DFT results

## bare monoclinic ZrO2(-111), ordered monolayer of the carboxylic acid C9H18O2 (R-COOH → RCOO* + H*, R = octyl, H* on a surface anion), 4.51 molecules per nm², 2 per cell
rev-vdW-DF2 results
remark: this kind of calculation missed its lab check
monolayer thickness (from the uncoated surface's top atom to the molecules', not counting H): 9.4 Å

## bare Cu(111), ordered monolayer of the alkyne C20H38 (R-C≡CH → RCC* + ½ H2, R = octadecyl), 3.64 molecules per nm², 1 per cell
rev-vdW-DF2 results
remark: this kind of calculation missed its lab check
monolayer thickness (from the uncoated surface's top atom to the molecules', not counting H): 16.5 Å

## clean W(110), ordered monolayer of the phosphonic acid C12H24F3O3P (R-PO(OH)2 → RPO3H* + ½ H2, R = 12,12,12-trifluorododecyl), 3.54 molecules per nm², 1 per cell
rev-vdW-DF2 results
remark: this kind of calculation missed its lab check
monolayer thickness (from the uncoated surface's top atom to the molecules', not counting H): 14.5 Å

## (101)-oriented α-cristobalite SiO2 with 4.9 × 10¹⁴ single ≡Si-OH groups per cm², ordered monolayer of the silanetriol C6H7F9O3Si (O-H* + R-Si(OH)3 → O-Si(OH)2R* + H2O, R = 1H,1H,2H,2H-perfluorohexyl), 2.45 molecules per nm², 1 per cell
rev-vdW-DF2 results
remark: this kind of calculation missed its lab check; the silanes aren't cross-linked
monolayer thickness (from the uncoated surface's top atom to the molecules', not counting H): 7.3 Å

## clean Ag(111), ordered monolayer of the thiol C11H24S (R-SH → RS* + ½ H2, R = undecyl), 3.97 molecules per nm², 2 per cell
rev-vdW-DF2 results
remark: this kind of calculation missed its lab check; without the metal adatoms that real thiolates bind
monolayer thickness (from the uncoated surface's top atom to the molecules', not counting H): 11.7 Å

## bare TiN(100), ordered monolayer of the thiol C8H18S (R-SH → RS* + ½ H2, R = octyl), 3.2 molecules per nm², 2 per cell
rev-vdW-DF2 results
remark: this kind of calculation missed its lab check
monolayer thickness (from the uncoated surface's top atom to the molecules', not counting H): 8.2 Å

## clean Co(0001), ordered monolayer of the phosphonic acid C11H25O3P (R-PO(OH)2 → RPO3H* + ½ H2, R = undecyl), 3.81 molecules per nm², 1 per cell
rev-vdW-DF2 results
remark: this kind of calculation missed its lab check
monolayer thickness (from the uncoated surface's top atom to the molecules', not counting H): 11.8 Å

## clean (0001) facet of α-phase Al2O3, ordered monolayer of the phosphonic acid C10H6F17O3P (R-PO(OH)2 → RPO3H* + H*, R = 1H,1H,2H,2H-perfluorodecyl, H* on a surface anion), 2.04 molecules per nm², 2 per cell
rev-vdW-DF2 results
remark: this kind of calculation missed its lab check; protons moved, so the layer isn't quite the equation's product; includes a rearrangement of the surface
monolayer thickness (from the uncoated surface's top atom to the molecules', not counting H): 11.2 Å

## bare monoclinic HfO2(-111), ordered monolayer of the phosphonic acid C18H39O3P (R-PO(OH)2 → RPO3H* + H*, R = octadecyl, H* on a surface anion), 4.58 molecules per nm², 2 per cell
rev-vdW-DF2 results
remark: this kind of calculation missed its lab check; a proton has passed between the heads, so the equation gives their average form
monolayer thickness (from the uncoated surface's top atom to the molecules', not counting H): 20.5 Å

## clean Au(111), ordered monolayer of the phosphonic acid C6H7O3P (R-PO(OH)2 → RPO3H* + ½ H2, R = phenyl), 3.43 molecules per nm², 1 per cell
rev-vdW-DF2 results
remark: this kind of calculation missed its lab check; without the herringbone reconstruction
monolayer thickness (from the uncoated surface's top atom to the molecules', not counting H): 6.8 Å

## dimerized Ge(100)-(2×1) with each dimer atom's dangling bond saturated by one H, ordered monolayer of the alkene C14H28 (Ge-H* + R-CH=CH2 → Ge-CH2CH2R*, R = dodecyl), 3.13 molecules per nm², 1 per cell
rev-vdW-DF2 results
remark: this kind of calculation missed its lab check
monolayer thickness (from the uncoated surface's top atom to the molecules', not counting H): 10.4 Å

## bare Cu2O(111), ordered monolayer of the phosphonic acid C6H6F9O3P (R-PO(OH)2 → RPO3H* + H*, R = 1H,1H,2H,2H-perfluorohexyl, H* on a surface anion), 2.15 molecules per nm², 2 per cell
rev-vdW-DF2 results
remark: this kind of calculation missed its lab check; a non-stoichiometric surface may be more stable; a proton has passed between the heads, so the equation gives their average form; includes a rearrangement of the surface
monolayer thickness (from the uncoated surface's top atom to the molecules', not counting H): 6.8 Å

## bare monoclinic WO3(001), ordered monolayer of the thiol C6H6S (R-SH → RS* + H*, R = phenyl, H* on a surface anion), 1.84 molecules per nm², 1 per cell
rev-vdW-DF2 results
remark: this kind of calculation missed its lab check; protons moved, so the layer isn't quite the equation's product
monolayer thickness (from the uncoated surface's top atom to the molecules', not counting H): 2.9 Å

## Si(111):H (1 H per topmost Si), ordered monolayer of the alkene C12H7F17 (Si-H* + R-CH=CH2 → Si-CH2CH2R*, R = 1H,1H,2H,2H-perfluorodecyl), 3.13 molecules per nm², 2 per cell
rev-vdW-DF2 results
remark: this kind of calculation missed its lab check
monolayer thickness (from the uncoated surface's top atom to the molecules', not counting H): 14.0 Å

## bare wurtzite ZnO(10-10), ordered monolayer of the phosphonic acid C18H39O3P (R-PO(OH)2 → RPO3H* + H*, R = octadecyl, H* on a surface anion), 3.98 molecules per nm², 2 per cell
rev-vdW-DF2 results
remark: this kind of calculation missed its lab check; a proton has passed between the heads, so the equation gives their average form
monolayer thickness (from the uncoated surface's top atom to the molecules', not counting H): 19.2 Å

## bare rutile TiO2(110), ordered monolayer of the phosphonic acid C12H27O3P (R-PO(OH)2 → RPO3H* + H*, R = dodecyl, H* on a surface anion), 2.61 molecules per nm², 1 per cell
rev-vdW-DF2 results
remark: this kind of calculation missed its lab check; sensitive to the slab's thickness
monolayer thickness (from the uncoated surface's top atom to the molecules', not counting H): 8.9 Å

## clean Pt(111), ordered monolayer of the thiol C8H18S (R-SH → RS* + ½ H2, R = octyl), 4.28 molecules per nm², 2 per cell
rev-vdW-DF2 results
remark: this kind of calculation missed its lab check
monolayer thickness (from the uncoated surface's top atom to the molecules', not counting H): 9.8 Å

## clean Mo(110), ordered monolayer of the thiol C8H18S (R-SH → RS* + ½ H2, R = octyl), 4.09 molecules per nm², 2 per cell
rev-vdW-DF2 results
remark: this kind of calculation missed its lab check
monolayer thickness (from the uncoated surface's top atom to the molecules', not counting H): 9.5 Å

## clean Ru(0001), ordered monolayer of the alkyne C6H10 (R-C≡CH → RCC* + ½ H2, R = butyl), 3.97 molecules per nm², 1 per cell
rev-vdW-DF2 results
remark: this kind of calculation missed its lab check
monolayer thickness (from the uncoated surface's top atom to the molecules', not counting H): 5.6 Å

## clean Ir(111), ordered monolayer of the thiol C18H38S (R-SH → RS* + ½ H2, R = octadecyl), 4.49 molecules per nm², 2 per cell
rev-vdW-DF2 results
remark: this kind of calculation missed its lab check
monolayer thickness (from the uncoated surface's top atom to the molecules', not counting H): 19.7 Å